Relaxed structures from a DFT study of these cases:
- an O vacancy with added F near the interface of amorphous Al2O3 on amorphous SiO2
- an O vacancy near the interface of amorphous Al2O3 on amorphous SiO2

They can include metastable forms and reference structures, such as a clean host or a free molecule. Learned potentials proposed many of the starting structures, and made any amorphous part.

A periodic cell (Al52O147Si35, charge -1, net moment 1 μB), relaxed in r2SCAN:
234
Lattice="11 0 0 0 11 0 0 0 24.3453" pbc="T T T"
Si 7.204 7.32 0.102
Al 2.497 8.364 0.091
Al 5.392 0.967 0.196
Al 2.628 2.969 0.214
O 2.912 6.323 0.266
O 4.323 8.588 0.28
Si 9.033 5.177 0.378
O 1.213 1.97 0.473
O 4.203 2.232 0.59
Al 6.085 5.208 0.623
O 2.573 10.194 0.706
Al 1.128 0.199 0.777
Al 10.639 2.804 0.871
O 7.712 4.496 1.112
O 8.17 8.303 1.134
O 9.514 1.57 1.159
Al 9.918 7.766 1.212
O 9.704 6.036 1.634
Al 4.098 9.743 1.735
O 5.171 0.154 1.78
O 2.75 3.835 1.821
O 2.017 7.971 1.773
Al 2.512 6.295 2.041
O 5.508 4.35 2.066
Al 4.322 3.105 2.211
O 0.02 3.593 2.413
Al 8.51 1.304 2.498
O 0.735 10.87 2.507
O 5.748 8.509 2.628
O 10.607 8.553 2.572
Al 7.434 9.113 2.613
O 7.521 10.858 2.745
Al 1.37 9.192 2.892
O 7.085 2.32 3.035
Al 7.154 4.194 2.973
Al 10.381 5.166 3.036
O 1.293 5.573 3.131
Al 1.596 3.7 3.242
Al 5.934 0.884 3.264
O 3.173 9.796 3.258
O 3.734 6.545 3.387
O 4.49 2.087 3.647
O 8.795 4.392 3.679
Al 5.431 7.102 3.66
Al 0.343 0.896 3.887
O 9.618 1.391 3.901
O 1.7 2.006 3.911
O 8.371 8.364 3.897
O 6.424 5.601 4.058
O 10.11 6.313 4.338
Al 10.223 8.041 4.277
O 2.822 4.065 4.5
O 1.006 8.561 4.529
O 5.535 10.843 4.685
Al 2.935 5.768 4.849
Al 3.874 10.238 4.79
Al 3.198 2.334 5.008
Al 9.386 2.412 5.335
Al 9.025 5.248 5.329
O 5.972 7.789 5.308
O 10.863 3.33 5.392
O 0.239 10.925 5.421
O 3.006 0.529 5.641
Al 7.843 8.281 5.576
O 3.546 8.758 5.717
O 4.348 5.764 5.904
Al 6.19 5.945 5.899
O 7.964 10.075 5.937
O 8.29 3.649 6.012
Al 1.849 8.324 6.014
O 7.948 6.52 6.138
O 9.783 8.422 6.083
O 1.908 6.58 6.185
Al 6.472 10.963 6.236
Al 9.667 10.435 6.366
Al 1.563 0.16 6.577
O 9.45 1.258 6.667
O 6.48 1.581 6.722
O 3.49 2.953 6.728
O 10.187 5.471 6.713
Al 4.794 8.21 6.888
Al 10.916 3.938 7.003
O 6.038 4.52 7.031
Al 7.073 3.106 7.154
O 5.743 9.695 7.181
Al 4.28 4.554 7.315
O 1.608 9.53 7.359
Al 9.664 6.901 7.588
O 1.206 1.458 7.693
O 1.475 4.234 7.682
Al 1.751 5.943 7.903
O 10.029 10.498 8.133
Al 2.441 2.805 8.243
Al 10.433 1.317 8.286
O 10.056 3.114 8.35
O 3.458 5.87 8.38
O 0.338 6.963 8.449
O 8.669 8.122 8.51
O 3.95 8.79 8.518
O 8.62 5.698 8.762
O 7.319 3.283 8.963
O 4.195 3.631 9.008
Al 2.386 9.393 8.995
Al 5.627 9.572 8.962
Al 8.852 9.72 9.183
Al 8.926 4.056 9.34
O 7.249 10.418 9.265
Al 7.612 7.009 9.39
O 4.985 0.118 9.658
Al 5.789 3.664 9.826
O 6.15 7.986 9.757
O 1.851 2.739 9.931
O 2.354 10.867 9.956
O 10.759 1.041 10.147
Al 3.662 5.329 10.147
O 1.654 5.467 10.161
Al 0.588 6.904 10.217
O 1.832 8.21 10.287
O 5.568 5.301 10.41
Al 6.598 0.647 10.458
Al 1.505 1.244 10.792
O 9.447 9.874 10.794
O 8.217 1.23 10.908
O 9.746 4.155 10.886
O 5.845 2.407 11.087
O 7.722 6.729 11.138
Al 3.959 10.829 11.065
Si 9.578 0.418 11.172
O 3.935 6.856 11.155
O 10.267 7.268 11.207
Al 1.423 3.97 11.26
Al 5.799 6.977 11.271
Si 2.86 7.986 11.61
O 3.241 4.159 11.67
O 3.618 9.331 11.863
O 5.75 10.911 11.899
O 3.034 0.994 12.035
Si 8.988 7.072 12.139
O 0.872 2.362 12.182
O 7.537 3.974 12.206
Si 9.117 4.289 12.378
Si 6.375 2.957 12.573
O 0.842 4.95 12.618
O 10.114 0.615 12.69
O 1.926 7.39 12.771
O 5.965 7.719 12.864
O 9.194 5.748 13.049
O 8.536 8.259 13.135
Si 10.715 1.999 13.298
O 5.251 3.868 13.306
Si 3.644 4.032 13.26
O 9.661 3.189 13.399
Si 6.035 0.237 13.46
O 6.797 1.685 13.485
Si 1.587 5.992 13.562
Si 3.186 1.111 13.666
Si 7.055 8.409 13.822
O 3.055 2.693 13.987
O 3.025 5.321 14.03
O 6.831 10.016 14.107
O 4.596 0.498 14.151
O 2.075 0.216 14.412
O 0.096 1.742 14.84
O 0.649 6.411 14.79
O 7.094 7.752 15.301
Si 1.03 0.653 15.573
O 0.222 10.4 16.144
Si 10.991 6.542 16.239
O 9.82 5.454 16.517
O 10.352 8.015 16.468
O 1.832 1.339 16.773
Si 6.907 7.862 16.894
O 1.163 6.317 17.317
O 5.441 7.279 17.255
O 7.111 9.444 17.343
Si 10.705 9.368 17.275
O 1.729 3.764 17.643
O 7.847 6.772 17.638
O 8.186 1.218 17.66
Si 8.882 5.555 17.846
O 3.24 8.307 17.902
O 8.231 4.051 18.045
Si 1.899 2.236 18.094
O 9.47 9.996 18.083
Si 7.99 10.613 18.117
Si 1.888 5.245 18.262
O 3.451 5.672 18.254
Si 4.248 7.095 18.296
O 0.768 9.037 18.427
Si 8.06 2.546 18.663
O 3.338 2.011 18.806
Si 2.262 9.006 18.975
O 9.8 6.094 19.078
O 0.782 1.743 19.18
O 2.727 10.515 19.207
O 6.584 2.315 19.322
O 7.32 10.776 19.592
O 1.161 5.211 19.72
O 4.738 7.229 19.844
Si 3.385 0.804 19.894
O 9.118 2.434 19.907
Si 6.397 0.964 20.225
O 4.88 0.463 20.264
O 2.381 8.128 20.329
Si 10.744 5.73 20.353
Si 0.841 1.4 20.783
O 2.426 1.227 21.149
O 9.793 4.691 21.139
Si 3.709 7.547 21.075
O 0.005 0.097 21.204
Si 9.64 3.12 21.299
O 0.124 6.798 21.47
O 0.144 2.591 21.616
O 6.727 1.285 21.737
O 3.407 6.24 21.965
O 4.425 8.678 21.964
O 10.095 8.967 22.188
O 8.632 2.795 22.511
Si 10.255 10.524 22.544
Si 0.215 7.887 22.656
O 8.805 0.188 22.782
Si 7.812 1.45 22.914
O 1.737 8.385 22.891
O 2.578 4.073 23.27
Si 3.485 5.396 23.345
Si 5.168 9.136 23.301
O 6.62 8.408 23.389
O 5.162 10.714 23.399
O 5.014 4.988 23.659
O 8.376 6.323 23.751
O 0.093 10.64 23.895
O 10.126 4.149 24.23
O 10.811 7.448 24.151
O 6.977 1.606 24.278

A periodic cell (Al52O147Si35, charge +2), relaxed in r2SCAN:
234
Lattice="11 0 0 0 11 0 0 0 24.3453" pbc="T T T"
Al 5.226 1.038 0.128
O 4.356 8.817 0.124
Al 2.472 3.058 0.186
Al 6.191 3.935 0.217
Si 8.966 5.388 0.319
O 1.006 2.097 0.354
O 2.557 10.573 0.44
O 4.014 2.21 0.504
O 3.36 6.161 0.509
Al 1.048 0.365 0.759
Al 10.507 2.977 0.866
O 7.664 4.616 0.949
O 8.478 8.613 0.881
O 9.287 1.807 1.093
Al 10.11 7.821 1.269
O 2.098 8.186 1.538
O 5.274 0.244 1.718
O 9.52 6.204 1.656
Al 4.456 9.658 1.778
O 2.654 3.706 1.856
O 5.579 3.905 1.874
Al 2.567 6.51 2.005
Al 4.179 2.962 2.198
O 10.958 3.662 2.436
O 5.843 8.545 2.428
Al 7.58 9.159 2.461
O 0.864 10.996 2.51
Al 8.558 1.352 2.552
O 10.741 8.665 2.576
O 7.589 10.882 2.694
Al 1.495 9.293 2.848
Al 7.103 4.205 2.897
O 1.243 5.709 2.86
Al 10.312 5.25 2.96
O 3.305 9.858 3.12
O 7.16 2.327 3.157
Al 5.986 0.938 3.29
Al 1.567 3.893 3.254
O 3.703 6.768 3.454
O 8.704 4.545 3.609
Al 5.447 7.198 3.566
O 4.456 2.059 3.675
O 8.412 8.277 3.703
Al 0.437 0.98 3.913
O 9.713 1.435 3.878
O 6.218 5.569 3.861
O 1.675 2.213 4.016
Al 10.364 8.046 4.24
O 10.228 6.313 4.351
O 2.877 4.295 4.505
O 1.155 8.544 4.452
O 5.563 10.831 4.643
Al 3.865 10.365 4.709
Al 3.19 2.457 5.022
Al 3.072 5.962 4.983
O 6.034 7.823 5.181
Al 9.387 2.426 5.321
Al 9.133 5.215 5.325
O 10.748 3.52 5.36
Al 7.947 8.272 5.426
O 0.331 10.943 5.38
O 3.018 0.617 5.606
O 3.514 8.882 5.601
Al 6.264 5.854 5.667
O 7.986 10.078 5.804
O 9.838 8.561 5.88
O 8.252 3.633 5.959
O 7.922 6.474 5.972
Al 1.845 8.393 6.023
O 4.484 6.227 6.124
Al 6.489 10.874 6.222
O 1.979 6.66 6.303
Al 9.699 10.433 6.265
Al 1.608 0.192 6.576
O 9.509 1.253 6.604
O 6.476 1.49 6.741
O 3.468 3.056 6.707
Al 4.713 8.173 6.654
O 5.984 4.462 6.806
O 10.188 5.497 6.776
Al 10.92 3.945 7.034
Al 7.043 3.054 7.098
O 5.837 9.488 7.116
Al 4.332 4.519 7.429
O 1.639 9.571 7.364
O 1.224 1.49 7.669
O 1.469 4.243 7.725
Al 9.767 6.713 7.898
Al 1.816 5.927 8.035
O 10.025 10.473 8.049
Al 10.452 1.277 8.264
Al 2.447 2.803 8.268
O 10.043 3.07 8.332
O 3.957 8.624 8.343
O 3.528 5.775 8.47
O 8.733 8.03 8.493
O 0.398 6.913 8.596
O 7.283 3.282 8.898
O 8.646 5.614 8.862
Al 5.648 9.399 8.899
O 4.26 3.495 8.986
Al 2.46 9.34 8.974
Al 8.9 9.662 9.117
O 7.257 10.247 9.229
Al 8.913 3.931 9.387
Al 7.706 6.97 9.483
O 6.145 7.775 9.632
O 5.001 10.909 9.65
O 1.88 2.687 9.95
Al 5.801 3.554 9.872
O 2.416 10.805 9.95
O 10.808 0.97 10.102
O 1.715 5.415 10.209
Al 3.682 5.262 10.261
O 1.93 8.17 10.288
Al 6.622 0.49 10.429
Al 0.68 6.869 10.385
O 5.568 5.183 10.471
O 9.497 9.794 10.725
O 8.25 1.14 10.756
Al 1.545 1.171 10.801
O 9.782 4.059 10.9
Si 9.609 0.342 11.104
O 5.862 2.278 11.086
Al 3.999 10.753 11.107
O 7.736 6.7 11.2
O 3.988 6.809 11.196
O 10.268 7.199 11.249
Al 1.43 3.881 11.299
Al 5.832 6.87 11.299
Si 2.915 7.94 11.644
O 3.257 4.079 11.7
O 3.649 9.279 11.943
O 5.791 10.823 11.9
O 3.035 0.904 12.073
O 7.553 3.875 12.143
O 0.875 2.27 12.187
Si 9.013 7 12.218
Si 9.13 4.193 12.388
O 10.088 0.535 12.634
Si 6.399 2.861 12.568
O 0.839 4.866 12.642
O 1.89 7.282 12.691
O 5.987 7.673 12.858
O 9.192 5.645 13.075
O 8.562 8.178 13.214
Si 10.701 1.891 13.288
O 5.278 3.775 13.305
Si 3.671 3.959 13.294
O 9.655 3.088 13.406
Si 6.072 0.166 13.466
O 6.86 1.6 13.467
Si 1.592 5.916 13.574
Si 3.205 1.044 13.712
Si 7.058 8.343 13.854
O 3.064 2.632 14.012
O 3.041 5.266 14.032
O 4.639 0.454 14.147
O 6.856 9.949 14.128
O 2.135 0.172 14.541
O 0.062 1.6 14.823
O 0.658 6.404 14.777
O 7.038 7.676 15.326
Si 1.027 0.61 15.642
Si 0.005 6.484 16.236
O 0.257 10.362 16.282
O 9.793 5.432 16.473
O 10.416 7.96 16.557
O 1.724 1.423 16.837
Si 6.863 7.792 16.918
O 1.171 6.137 17.282
O 5.415 7.163 17.294
Si 10.707 9.316 17.379
O 7.068 9.377 17.365
O 8.211 1.144 17.688
O 7.843 6.739 17.666
Si 8.847 5.489 17.788
O 8.171 3.995 17.923
O 3.123 8.016 17.929
O 1.351 3.659 18.102
Si 7.948 10.543 18.135
O 9.423 9.895 18.167
Si 1.645 2.094 18.28
O 3.445 5.433 18.26
Si 4.217 6.878 18.304
Si 1.842 5.175 18.363
Si 8.009 2.523 18.596
O 0.748 9.006 18.578
Si 2.288 8.885 18.985
O 2.942 10.351 19.026
O 3.06 1.951 19.055
O 9.748 5.918 19.087
O 0.551 1.287 19.232
O 6.501 2.288 19.185
O 7.192 10.753 19.581
O 1.252 5.552 19.843
Si 3.264 0.62 19.948
O 9.033 2.557 19.894
O 4.714 7.055 19.86
Si 6.292 0.993 20.146
Si 10.74 5.815 20.349
O 4.779 0.552 20.412
O 2.44 8.16 20.432
Si 0.607 0.988 20.839
Si 3.792 7.554 21.093
O 2.168 0.665 21.183
Si 9.687 3.123 21.267
O 10.098 4.66 21.267
O 10.799 7.097 21.371
O 10.634 10.801 21.453
O 6.763 1.447 21.6
O 0.044 2.295 21.607
O 4.532 8.801 21.843
O 3.522 6.44 22.215
O 8.653 2.91 22.516
Si 0.12 7.86 22.722
O 9.486 8.866 22.777
Si 7.674 1.685 22.857
O 1.5 8.636 22.878
Si 9.897 10.554 22.876
O 8.493 0.302 23.114
O 6.765 8.594 23.194
Si 5.284 9.276 23.156
O 2.651 4.189 23.285
O 5.419 10.847 23.288
O 5.236 4.842 23.494
Si 3.707 5.402 23.458
O 8.374 6.52 23.615
Si 8.194 8.125 23.661
O 6.622 2.181 24.075
O 10.093 4.368 24.238
O 10.856 7.255 24.169
O 10.814 10.573 24.167
Al 2.5 8.908 24.281

A periodic cell (Al52O147Si35), relaxed in r2SCAN:
234
Lattice="11 0 0 0 11 0 0 0 24.3453" pbc="T T T"
Al 2.348 8.357 0.034
O 2.714 6.347 0.145
Al 5.366 0.966 0.157
Al 2.566 2.912 0.189
Si 7.088 7.301 0.217
O 1.119 1.948 0.411
Si 8.948 5.163 0.383
O 4.172 8.639 0.357
O 4.172 2.219 0.568
O 2.352 10.248 0.592
Al 0.875 0.206 0.729
Al 5.996 5.185 0.677
Al 10.566 2.784 0.846
O 7.646 4.467 1.143
O 9.516 1.485 1.177
Al 9.813 7.75 1.242
O 8.046 8.218 1.295
O 9.657 5.998 1.634
Al 3.798 9.962 1.585
O 1.814 7.976 1.703
O 5.102 0.135 1.751
O 2.687 3.765 1.806
Al 2.297 6.28 1.892
O 5.465 4.333 2.149
Al 4.273 3.079 2.192
O 10.989 3.533 2.389
Al 8.488 1.197 2.501
O 0.62 10.862 2.492
O 10.468 8.555 2.615
Al 7.35 8.99 2.835
O 7.457 10.77 2.767
Al 1.226 9.177 2.869
O 7.074 2.259 2.998
Al 7.188 4.131 2.974
Al 10.347 5.109 3.015
O 1.206 5.521 3.093
O 3.579 6.385 3.082
O 5.779 8.256 3.055
Al 5.916 0.845 3.224
Al 1.56 3.674 3.239
O 3.05 9.846 3.176
O 4.452 2.051 3.627
Al 5.23 6.703 3.588
O 8.836 4.25 3.723
Al 0.304 0.894 3.882
O 9.57 1.345 3.926
O 1.676 1.992 3.915
O 6.583 5.574 4.041
O 8.346 8.412 4.15
O 10.078 6.292 4.289
Al 10.155 8.023 4.328
O 2.813 4.065 4.536
O 0.968 8.52 4.518
Al 2.935 5.798 4.707
Al 3.842 10.284 4.668
O 5.524 10.84 4.666
Al 3.183 2.317 4.992
Al 9.362 2.46 5.294
Al 9.103 5.231 5.337
O 4.558 6.228 5.314
O 10.873 3.34 5.362
O 0.229 10.906 5.419
O 2.99 0.534 5.606
O 3.542 8.829 5.631
Al 6.298 6.011 5.841
Al 7.922 8.289 5.88
Al 1.863 8.311 5.975
O 8.357 3.713 6.093
O 8.063 6.44 6.138
O 2.021 6.565 6.144
O 7.944 10.11 6.137
Al 6.456 0.075 6.219
O 9.839 8.396 6.186
O 6.198 7.789 6.355
Al 9.664 10.516 6.388
Al 1.567 0.125 6.554
O 6.491 1.725 6.583
O 9.471 1.318 6.663
O 10.318 5.501 6.695
O 3.503 2.895 6.776
O 5.946 4.599 6.91
Al 4.72 8.553 6.894
Al 10.942 3.932 6.98
Al 7.071 3.209 7.134
O 5.523 10.073 7.264
O 1.66 9.507 7.35
Al 4.318 4.348 7.477
Al 9.78 6.919 7.581
O 1.2 1.422 7.674
O 1.508 4.203 7.67
Al 1.829 5.911 7.855
O 10.064 10.543 8.139
Al 2.355 2.722 8.22
Al 10.441 1.34 8.296
O 3.576 5.803 8.253
O 10.114 3.135 8.363
O 0.451 6.956 8.446
O 8.746 8.15 8.498
O 3.978 8.735 8.528
O 8.709 5.731 8.753
O 7.341 3.365 8.931
Al 2.411 9.385 9.01
Al 5.684 9.636 8.996
O 4.326 3.604 9.106
Al 8.907 9.746 9.19
Al 8.979 4.085 9.326
O 7.296 10.423 9.306
Al 7.74 7.043 9.417
O 5.034 0.131 9.742
O 6.213 7.958 9.652
O 1.92 2.715 9.93
Al 5.897 3.67 9.939
O 2.404 10.858 9.967
Al 3.75 5.317 10.149
O 1.787 5.452 10.112
O 10.812 1.055 10.15
Al 0.676 6.875 10.221
O 1.887 8.207 10.305
O 5.649 5.323 10.437
Al 6.652 0.644 10.537
Al 1.554 1.229 10.819
O 9.507 9.884 10.799
O 8.279 1.244 10.912
O 9.745 4.17 10.886
O 7.789 6.777 11.146
O 3.999 6.87 11.115
Al 4.009 10.829 11.127
Si 9.639 0.429 11.181
O 5.93 2.401 11.165
Al 5.866 7.005 11.248
O 10.332 7.262 11.183
Al 1.524 3.959 11.261
Si 2.922 7.979 11.621
O 3.321 4.151 11.692
O 3.685 9.317 11.88
O 5.81 10.912 11.967
O 3.06 0.975 12.076
O 0.93 2.38 12.18
Si 9.067 7.097 12.151
O 7.573 3.996 12.274
Si 9.161 4.306 12.392
O 0.895 4.986 12.551
O 10.183 0.627 12.691
Si 6.437 2.958 12.664
O 1.995 7.384 12.781
O 6.025 7.769 12.824
O 9.259 5.768 13.049
O 8.598 8.274 13.15
Si 10.775 2.012 13.306
Si 3.687 4.021 13.298
O 9.728 3.207 13.399
O 5.292 3.857 13.372
Si 6.089 0.238 13.53
O 6.864 1.681 13.559
Si 1.618 5.988 13.562
Si 3.22 1.097 13.714
Si 7.106 8.413 13.828
O 3.084 2.684 14.009
O 3.041 5.304 14.046
O 4.64 0.503 14.194
O 6.892 10.014 14.157
O 2.111 0.196 14.448
O 0.147 1.744 14.842
O 0.645 6.389 14.763
O 7.094 7.716 15.284
Si 1.046 0.636 15.595
O 0.216 10.389 16.145
Si 10.973 6.524 16.213
O 10.333 8 16.424
O 9.801 5.434 16.48
O 1.834 1.323 16.798
Si 6.887 7.833 16.88
O 5.414 7.267 17.234
O 1.145 6.301 17.29
Si 10.681 9.341 17.258
O 7.088 9.412 17.333
O 8.151 1.181 17.625
O 1.724 3.76 17.638
O 7.816 6.73 17.614
Si 8.858 5.518 17.809
O 3.227 8.319 17.901
O 8.212 4.011 18.004
Si 1.881 2.238 18.11
O 9.445 9.968 18.064
Si 7.964 10.584 18.105
Si 1.868 5.244 18.254
O 3.427 5.683 18.264
Si 4.231 7.102 18.291
O 0.73 8.976 18.411
Si 8.017 2.509 18.624
O 3.31 2.006 18.836
O 9.773 6.063 19.039
Si 2.221 8.987 18.969
O 0.749 1.757 19.186
O 2.63 10.511 19.206
O 6.529 2.283 19.263
O 7.296 10.765 19.582
O 1.133 5.21 19.707
O 4.729 7.247 19.84
Si 3.334 0.774 19.896
O 9.059 2.385 19.88
O 4.833 0.384 20.209
Si 6.333 0.942 20.18
Si 10.7 5.7 20.324
O 2.354 8.105 20.321
Si 0.798 1.368 20.778
O 9.751 4.646 21.089
Si 3.673 7.505 21.059
O 10.965 0.05 21.16
O 2.382 1.197 21.16
Si 9.585 3.081 21.264
O 0.039 6.751 21.47
O 0.072 2.534 21.625
O 6.59 1.323 21.702
O 3.357 6.166 21.899
O 4.347 8.586 22.046
O 9.96 8.93 22.093
Si 10.13 10.485 22.45
O 8.556 2.788 22.471
O 8.683 0.171 22.623
Si 0.074 7.875 22.621
Si 7.726 1.444 22.834
O 1.59 8.395 22.845
O 2.501 4.028 23.255
Si 3.376 5.37 23.305
Si 5.063 9.118 23.365
O 5.035 10.701 23.402
O 6.517 8.421 23.533
O 4.886 4.997 23.744
O 8.243 6.319 23.81
O 10.88 10.59 23.854
O 10.645 7.484 24.131
O 6.955 1.568 24.242
O 10.021 4.124 24.22

A periodic cell (Al52O147Si35), relaxed in r2SCAN:
234
Lattice="11 0 0 0 11 0 0 0 24.3453" pbc="T T T"
Al 2.505 2.874 0.105
Al 5.265 0.876 0.163
O 0.989 2.004 0.309
Al 6.211 3.781 0.283
O 3.207 6.074 0.306
O 4.16 8.765 0.321
Si 8.933 5.15 0.392
Si 6.948 7.164 0.419
O 4.074 2.095 0.509
O 2.393 10.527 0.474
Al 0.877 0.286 0.768
Al 10.502 2.857 0.841
O 7.766 4.212 1.112
O 9.357 1.631 1.159
Al 9.798 7.77 1.161
O 8.047 8.271 1.209
O 1.904 8.057 1.535
O 9.553 6.041 1.636
O 5.239 0.135 1.776
O 2.626 3.6 1.75
Al 2.443 6.377 1.828
O 5.537 3.908 1.929
Al 4.383 9.577 1.928
Al 4.155 2.903 2.192
O 10.936 3.568 2.401
O 10.525 8.523 2.533
O 0.664 10.876 2.515
Al 8.55 1.267 2.603
Al 5.5 6.675 2.593
O 5.705 8.53 2.683
Al 7.444 9.09 2.722
Al 1.294 9.185 2.797
O 7.551 10.827 2.8
Al 7.17 4.108 2.931
O 1.262 5.578 2.892
Al 10.352 5.178 2.965
O 3.753 6.492 3.085
O 7.139 2.261 3.154
Al 1.544 3.703 3.166
O 3.149 9.801 3.162
Al 5.966 0.882 3.3
O 4.44 1.968 3.652
O 8.777 4.407 3.665
O 6.347 5.606 3.785
Al 0.37 0.865 3.94
O 1.669 2.023 3.918
O 9.659 1.357 3.968
O 8.337 8.352 4.02
O 10.211 6.274 4.313
Al 10.199 8.002 4.264
O 2.828 4.091 4.367
O 0.99 8.567 4.448
Al 3.053 5.8 4.665
Al 3.844 10.306 4.703
O 5.555 10.786 4.663
Al 3.163 2.361 4.985
Al 9.141 5.19 5.312
Al 9.432 2.378 5.402
O 10.887 3.334 5.412
O 0.27 10.887 5.463
O 2.992 0.55 5.61
Al 6.201 5.951 5.645
O 3.547 8.817 5.621
Al 7.882 8.209 5.744
O 4.395 5.746 5.76
O 7.978 6.379 5.921
Al 1.854 8.342 5.928
O 8.386 3.645 6.039
O 1.984 6.597 6.05
O 6.094 7.746 6.072
O 9.835 8.35 6.126
O 7.984 10.034 6.068
Al 6.513 0.015 6.213
Al 9.702 10.42 6.42
Al 1.6 0.154 6.606
O 6.548 1.664 6.566
O 9.499 1.229 6.722
O 3.512 2.991 6.668
O 10.287 5.492 6.71
O 6.087 4.598 6.931
Al 4.729 8.505 6.875
Al 10.972 3.941 7.025
Al 7.098 3.175 7.107
Al 4.332 4.582 7.213
O 5.607 9.979 7.244
O 1.678 9.505 7.342
Al 9.826 6.925 7.597
O 1.268 1.467 7.705
O 1.539 4.253 7.682
Al 1.843 5.968 7.76
Al 2.515 2.83 8.247
O 10.12 10.475 8.167
Al 10.503 1.314 8.321
O 3.537 5.901 8.288
O 10.119 3.11 8.362
O 0.478 6.975 8.425
O 8.755 8.124 8.483
O 3.993 8.751 8.511
O 8.712 5.7 8.727
O 7.339 3.309 8.917
O 4.237 3.645 8.951
Al 2.424 9.38 9.004
Al 5.694 9.612 8.987
Al 8.92 9.716 9.203
Al 8.967 4.048 9.324
O 7.309 10.402 9.297
Al 7.741 7.001 9.387
O 6.219 7.923 9.601
O 5.037 0.123 9.701
Al 5.819 3.657 9.81
O 1.927 2.724 9.939
O 2.416 10.856 9.962
Al 3.706 5.342 10.097
O 10.822 1.032 10.164
O 1.764 5.449 10.174
Al 0.689 6.869 10.209
O 1.893 8.207 10.294
O 5.615 5.299 10.366
Al 6.653 0.655 10.492
Al 1.568 1.234 10.812
O 9.498 9.868 10.816
O 8.281 1.237 10.896
O 9.776 4.15 10.871
O 5.904 2.417 11.086
O 7.781 6.745 11.119
O 4.002 6.866 11.103
O 10.321 7.245 11.145
Al 4.013 10.829 11.105
Si 9.634 0.416 11.185
Al 5.858 6.971 11.204
Al 1.52 3.954 11.275
Si 2.929 7.976 11.608
O 3.325 4.144 11.676
O 3.69 9.316 11.865
O 5.801 10.926 11.924
O 3.061 0.958 12.084
Si 9.062 7.072 12.122
O 0.931 2.355 12.195
O 7.59 3.989 12.212
Si 9.175 4.285 12.371
Si 6.432 2.971 12.581
O 0.902 4.944 12.609
O 10.162 0.612 12.7
O 1.994 7.372 12.759
O 6.023 7.774 12.767
O 9.268 5.75 13.027
O 8.596 8.247 13.125
Si 10.768 1.992 13.311
O 5.313 3.875 13.324
Si 3.706 4.029 13.272
O 9.722 3.19 13.397
Si 6.097 0.251 13.483
O 6.86 1.698 13.488
Si 1.642 5.983 13.562
Si 3.237 1.104 13.718
Si 7.097 8.42 13.774
O 3.116 2.693 14.004
O 3.076 5.315 14.037
O 6.914 10.026 14.094
O 4.661 0.501 14.18
O 2.149 0.224 14.514
O 0.691 6.425 14.772
O 0.125 1.706 14.853
O 7.042 7.739 15.241
Si 1.047 0.636 15.632
Si 0.002 6.522 16.211
O 0.264 10.363 16.207
O 9.819 5.429 16.43
O 10.355 7.988 16.469
Si 6.873 7.849 16.836
O 1.762 1.352 16.867
O 5.4 7.312 17.239
O 1.164 6.279 17.296
Si 10.707 9.32 17.313
O 7.121 9.422 17.3
O 7.797 6.719 17.533
O 8.21 1.184 17.648
Si 8.847 5.519 17.733
O 1.719 3.758 17.775
O 8.197 4.014 17.939
O 3.24 8.366 17.985
O 9.463 9.958 18.11
Si 7.984 10.581 18.099
Si 1.827 2.22 18.203
Si 1.874 5.268 18.316
O 3.431 5.725 18.338
Si 4.251 7.14 18.332
O 0.725 8.93 18.497
Si 8.008 2.534 18.6
O 3.255 1.947 18.916
O 9.749 6.066 18.968
Si 2.208 8.937 19.085
O 6.498 2.277 19.182
O 0.705 1.713 19.289
O 2.561 10.454 19.437
O 7.252 10.767 19.554
O 1.107 5.29 19.755
O 9.007 2.504 19.908
O 4.809 7.287 19.865
Si 3.277 0.76 20.017
Si 6.297 0.959 20.124
O 4.801 0.41 20.285
Si 10.655 5.813 20.285
O 2.389 7.977 20.383
Si 0.752 1.448 20.909
O 9.704 4.804 21.119
Si 3.768 7.492 21.106
O 2.338 1.243 21.279
Si 9.557 3.234 21.263
O 10.939 6.987 21.316
O 10.876 0.218 21.466
O 6.622 1.411 21.618
O 0.051 2.715 21.622
O 3.641 6.182 22.024
O 4.295 8.724 22.029
O 9.835 9.051 22.216
O 8.512 2.936 22.48
Si 10.974 7.941 22.609
Si 10.008 10.57 22.691
Si 7.65 1.616 22.805
O 8.573 0.318 22.908
O 1.483 8.453 22.908
O 2.732 3.969 23.174
Si 3.716 5.236 23.349
Si 5.134 9.068 23.341
O 5.48 10.619 23.391
O 6.373 8.078 23.547
O 5.255 4.718 23.569
O 7.985 6.175 23.921
O 10.49 7.326 24.016
O 6.639 2.03 24.101
O 10.713 10.513 24.126
O 10.084 4.219 24.182
Al 2.339 8.864 24.329
